First-principles data

formula	system	functional	remark	result
underdense amorphous InGaZnO₄ of density 5.24 g/cm³	Zn atom (bonded to 4 O; 2.96 Å from the defect) at an O vacancy (charge +2; the missing O was bonded to 1 In, 1 Ga and 1 Zn; nearest metals In at 2.2 Å, Zn at 2.7 Å, Ga at 2.8 Å, Zn at 3.0 Å and Zn at 3.2 Å)	r²SCAN	such values missed their lab check; a learned potential made the glass	nuclear quadrupole coupling constant C_Q of ⁶⁷Zn -17.7 MHz; quadrupolar asymmetry parameter η_Q 0.70
a-InGaZnO (In:Ga:Zn = 1:3:2)	Zn atom (bonded to 4 O; 3.65 Å from the defect) at an O vacancy holding one H (charge -1; as H on metal; the missing O was bonded to 3 Ga; nearest metals Ga at 1.6 Å, Ga at 1.8 Å, Ga at 2.1 Å, Ga at 3.4 Å and Ga at 3.6 Å)	LAK on r2SCAN geometries	such values missed their lab check; a learned potential made the glass; metals trap two of the electrons, and in HSE06 such forms are almost never as stable as charge +1	nuclear quadrupole coupling constant C_Q of ⁶⁷Zn 19.6 MHz
amorphous Ga-Zn oxide (Ga:Zn = 1:5)	Zn atom (bonded to 4 O; 3.93 Å from the defect) at an O vacancy holding one H (charge -1; as H on metal; the missing O was bonded to 2 Ga and 1 Zn; nearest metals Ga at 1.7 Å, Zn at 1.8 Å, Ga at 2.5 Å, Zn at 3.1 Å and Zn at 3.3 Å)	r²SCAN	such values missed their lab check; a learned potential made the glass; metals trap two of the electrons, and in HSE06 such forms are almost never as stable as charge +1	nuclear quadrupole coupling constant C_Q of ⁶⁷Zn 26.4 MHz; quadrupolar asymmetry parameter η_Q 0.59
a-InGaZnO (In:Ga:Zn = 2:1:1)	Zn atom (bonded to 4 O; 3.66 Å from the defect) at an O vacancy holding two H (charge +2; as one H on metal and a hydroxyl; the missing O was bonded to 2 Ga and 1 Zn; nearest metals Ga at 1.8 Å, Ga at 1.9 Å, Zn at 2.1 Å, Ga at 2.5 Å and Ga at 3.7 Å)	r²SCAN	such values missed their lab check; a learned potential made the glass	nuclear quadrupole coupling constant C_Q of ⁶⁷Zn 29.7 MHz; quadrupolar asymmetry parameter η_Q 0.16
a-InGaZnO (In:Ga:Zn = 1:1:2)	Zn atom (bonded to 4 O at 1.85 to 2.38 Å), defect-free, melt-quenched sample 5	r2SCAN with semicore states	such values missed their lab check; a learned potential made the glass	nuclear quadrupole coupling constant C_Q of ⁶⁷Zn -41.6 MHz
amorphous In-Zn-O with In:Zn = 2:1	Zn atom (bonded to 4 O; 3.75 Å from the defect) at an O vacancy holding one H (charge -1; as H on metal; the missing O was bonded to 3 In; nearest metals In at 2.0 Å, In at 2.0 Å, In at 2.2 Å, In at 3.3 Å and In at 3.8 Å)	HSE06 on r2SCAN geometries	such values missed their lab check; a learned potential made the glass; the structure isn't a minimum in HSE06; it may ionize in a larger cell; metals trap two of the electrons, and in HSE06 such forms are almost never as stable as charge +1; includes a lasting rearrangement of the glass; the sign means little, as η is near 1	nuclear quadrupole coupling constant C_Q of ⁶⁷Zn 18.3 MHz
amorphous In-Ga-Zn oxide (In:Ga:Zn = 4:2:3)	Zn atom (bonded to 4 O at 1.91 to 2.05 Å), defect-free, quenched sample 1	r2SCAN with semicore states	such values missed their lab check; a learned potential made the glass	nuclear quadrupole coupling constant C_Q of ⁶⁷Zn -13.9 MHz
amorphous In-Zn-O with In:Zn = 1:5	Zn atom (bonded to 4 O at 1.92 to 2.06 Å) (the lower in coupling of 2 such), defect-free, melt-quenched sample 1	r2SCAN with semicore states	such values missed their lab check; a learned potential made the glass	nuclear quadrupole coupling constant C_Q of ⁶⁷Zn -20.6 MHz
a-InGaZnO (In:Ga:Zn = 2:1:2)	Zn atom (bonded to 4 O; 3.54 Å from the defect) at an O vacancy holding one H (charge +1; as H on metal; the missing O was bonded to 1 In, 1 Ga and 2 Zn; nearest metals Zn at 2.0 Å, Zn at 2.0 Å, Ga at 2.2 Å, In at 2.9 Å and Zn at 3.1 Å)	r²SCAN	such values missed their lab check; a learned potential made the glass; includes a lasting rearrangement of the glass	nuclear quadrupole coupling constant C_Q of ⁶⁷Zn -29.6 MHz; quadrupolar asymmetry parameter η_Q 0.80
amorphous Ga-Zn-O with Ga:Zn = 1:1	Zn atom (bonded to 4 O at 1.95 to 2.11 Å), defect-free, melt-quenched sample 2	r²SCAN	such values missed their lab check; a learned potential made the glass	nuclear quadrupole coupling constant C_Q of ⁶⁷Zn -22.5 MHz; quadrupolar asymmetry parameter η_Q 0.74
amorphous In-Ga-Zn oxide (In:Ga:Zn = 1:1:4)	Zn atom (with a share of the trapped electrons; neighbours O at 1.94, 2.02 and 2.26 Å; nearest metal Ga at 2.62 Å; 1.51 Å from the defect) at an O vacancy (charge 0; the missing O was bonded to 1 In, 1 Ga and 1 Zn; nearest metals Ga at 1.4 Å, Zn at 1.5 Å, In at 2.8 Å, Ga at 3.3 Å and Zn at 3.5 Å)	r²SCAN	such values missed their lab check; a learned potential made the glass	nuclear quadrupole coupling constant C_Q of ⁶⁷Zn 24.3 MHz; quadrupolar asymmetry parameter η_Q 0.76
a-InGaZnO (In:Ga:Zn = 3:1:2)	Zn atom (bonded to 5 O at 1.97 to 2.15 Å), defect-free, melt-quenched sample 7	r²SCAN	such values missed their lab check; a learned potential made the glass	nuclear quadrupole coupling constant C_Q of ⁶⁷Zn -16.0 MHz; quadrupolar asymmetry parameter η_Q 0.56
amorphous In-Zn-O with In:Zn = 1:1	Zn atom (bonded to 4 O at 1.90 to 2.03 Å), defect-free, melt-quenched sample 1	LAK on r2SCAN geometries	such values missed their lab check; a learned potential made the glass	nuclear quadrupole coupling constant C_Q of ⁶⁷Zn -22.0 MHz
amorphous In-Zn-O with In:Zn = 1:3	Zn atom (bonded to 3 O; to 4 O without the defect; 2.63 Å from the defect) at an O vacancy (charge +2; the missing O was bonded to 4 Zn; nearest metals Zn at 2.4 Å, Zn at 2.5 Å, Zn at 2.6 Å, Zn at 2.6 Å and Zn at 3.3 Å)	r²SCAN	such values missed their lab check; a learned potential made the glass; includes a lasting rearrangement of the glass	nuclear quadrupole coupling constant C_Q of ⁶⁷Zn 50.6 MHz; quadrupolar asymmetry parameter η_Q 0.25
amorphous Ga-Zn-O with Ga:Zn = 5:1	Zn atom (neighbours O at 1.90, 1.91 and 1.99 Å; nearest metal Zn at 2.94 Å; 2.82 Å from the defect) at interstitial H (charge +1; as a hydroxyl; nearest metals Zn at 2.4 Å, Ga at 2.6 Å, Ga at 2.6 Å, Zn at 2.8 Å and Zn at 2.8 Å)	r²SCAN	such values missed their lab check; a learned potential made the glass	nuclear quadrupole coupling constant C_Q of ⁶⁷Zn 45.7 MHz; quadrupolar asymmetry parameter η_Q 0.08
amorphous Ga-Zn-O with Ga:Zn = 1:2	Zn atom (bonded to 4 O; 3.33 Å from the defect) at an O vacancy holding two H (charge +2; as one H on metal and a hydroxyl; the missing O was bonded to 1 Ga and 3 Zn; nearest metals Ga at 1.9 Å, Zn at 1.9 Å, Zn at 2.1 Å, Zn at 2.8 Å and Zn at 3.3 Å)	HSE06 on r2SCAN geometries	such values missed their lab check; a learned potential made the glass; the sign means little, as η is near 1	nuclear quadrupole coupling constant C_Q of ⁶⁷Zn 17.7 MHz
a-InGaZnO (In:Ga:Zn = 5:1:6)	Zn atom (bonded to 4 O; 2.48 Å from the defect) at interstitial H (charge -1; as a hydroxyl; nearest metals Zn at 2.4 Å, Zn at 2.5 Å, In at 2.5 Å, Zn at 2.5 Å and In at 2.9 Å)	HSE06 on r2SCAN geometries	such values missed their lab check; a learned potential made the glass; metals trap two of the electrons, and in HSE06 such forms are almost never as stable as charge +1; includes a lasting rearrangement of the glass	nuclear quadrupole coupling constant C_Q of ⁶⁷Zn -17.4 MHz